DFT results

α-cristobalite SiO₂ cut along the (101) plane and hydroxylated to 4.9 Q³ Si–OH groups per nm², etch step (*O)2Si(OH)2 + HCOOH(g) → (*O)Si(OCHO)(OH)2 + *OH (HCOOH breaking the Si-O back bond; once the site has reacted with 1 H2O), 1.63 nm² cell by rev-vdW-DF2//r2SCAN+rVV10 (remark: r2SCAN+rVV10 missed its lab check on barriers) -> E_a (from the adsorbed state) 1.35 eV, ΔE‡ measured from the separated reactants 0.52 eV, back-reaction barrier 0.46 eV
adsorbate-free Si(001)-2×1 with SB steps in the rebonded configuration, reaction AsH2C(CH3)3(g) → AsHC(CH3)3* + H* (dissociative adsorption) at two neighbouring rebonded atoms at a step's foot (bare Si and bare Si), 4.73 nm² cell by rev-vdW-DF2//r2SCAN+rVV10 (remark: r2SCAN+rVV10 missed its lab check on barriers; other bonds change too; the steps were kept buckled, though a level form with spins is lower in some methods) -> E_a from the adsorbed state 0.21 eV